Calculated properties

With r2SCAN molecular dynamics, we obtain for the recoil ejection of Cu from the surface of bare Cu(110) (kick 50° from the outward normal at a random open azimuth to the Cu atom, which has 7 Cu-Cu bonds to the surface and is outermost, 0.72 nm² cell at 0 K, one trajectory after a recoil of 10.89 eV) (remark: may be off, as the trajectory didn't conserve energy well) a normal kinetic energy of the Cu atom at 13.96 fs of 4.30 eV, a normal kinetic energy of the Cu atom at 28.53 fs of 3.95 eV, a normal kinetic energy of the Cu atom at 43.4 fs of 3.29 eV, a normal kinetic energy of the Cu atom at 60.38 fs of 2.64 eV, a normal kinetic energy of the Cu atom at 79.55 fs of 1.89 eV and a normal kinetic energy of the Cu atom at 103.18 fs of 1.11 eV.